Calculated properties

C, sheet
functional: DFT (PBEsol)
lowest zone-center optical phonon frequency (negative if imaginary): 876.6 cm^-1

NbCo2Ga (P4/mmm)
functional: DFT (PBE)
lowest zone-center optical phonon frequency (negative if imaginary): 142.5 cm^-1

Cd2Zn2S3Se (P3m1), under biaxial strain of +1% in the (0001) plane
functional: MACE-MPA-0 (machine-learned potential)
lowest zone-center optical phonon frequency (negative if imaginary): 19.14 cm^-1

WSi (P-6m2)
functional: PET-OMat-S (machine-learned potential)
lowest zone-center optical phonon frequency (negative if imaginary): 319.4 cm^-1

cubic BaMoO3, under 10 GPa
functional: PET-MAD-S 1.6 (machine-learned potential)
lowest zone-center optical phonon frequency (negative if imaginary): 162.6 cm^-1

Mg2CdZnO4 (P4/mmm), under biaxial strain of -2% in the (110) plane
functional: MACE-MPA-0 (machine-learned potential)
lowest zone-center optical phonon frequency (negative if imaginary): 98.81 cm^-1

Ga7BAs8 (Pm)
functional: DFT (PBEsol)
lowest zone-center optical phonon frequency (negative if imaginary): 54.29 cm^-1

MoSTe (R3m), at 1 GPa
functional: PBE+D3(BJ)
lowest zone-center optical phonon frequency (negative if imaginary): 162.4 cm^-1

YC6 (P63/mmc)
functional: DFT (PBEsol)
lowest zone-center optical phonon frequency (negative if imaginary): 92.66 cm^-1

Ge3Si (C2/m), -3% biaxial strain in the (001) plane, other dimensions held
functional: DFT (PBEsol)
lowest zone-center optical phonon frequency (negative if imaginary): 30.90 cm^-1

Ga3P2As (P3m1), uniaxial strain ∥ [0001]: +2.25%, transverse dimensions constant
functional: DFT (LDA)
lowest zone-center optical phonon frequency (negative if imaginary): 64.69 cm^-1

antifluorite Mg2Pb, under biaxial strain of -1.5% in the (001) plane
functional: PET-OMat-S (machine-learned potential)
lowest zone-center optical phonon frequency (negative if imaginary): 166.8 cm^-1